Within r²SCAN, the 197Au Mössbauer spectrum of MgRhAuIn (P4mm, tetragonal) is found to have an Au quadrupole splitting of -0.88 mm/s, a zz component of the Au electric-field-gradient tensor in its principal axis system of -8.33 ×10²¹ V/m² and an asymmetry parameter of the electric field gradient at Au of 0.00. The 193Ir Mössbauer spectrum of CaIr2In5 (Immm) was studied in r²SCAN, where its Ir quadrupole splitting equals 2.35 mm/s, its zz component of the Ir electric-field-gradient tensor in its principal axis system equals 14.6 ×10²¹ V/m² and its asymmetry parameter of the electric field gradient at Ir equals 0.50. The 193Ir Mössbauer spectrum of Sc3IrO (Cmcm) was studied in r²SCAN, where its Ir quadrupole splitting equals 3.24 mm/s, its zz component of the Ir electric-field-gradient tensor in its principal axis system equals 19.9 ×10²¹ V/m² and its asymmetry parameter of the electric field gradient at Ir equals 0.59. Within r²SCAN, the 197Au Mössbauer spectrum of AuIn3Sn (C2/m, monoclinic) is found to have an Au quadrupole splitting of 0.38 mm/s, a zz component of the Au electric-field-gradient tensor in its principal axis system of 3.58 ×10²¹ V/m² and an asymmetry parameter of the electric field gradient at Au of 0.20.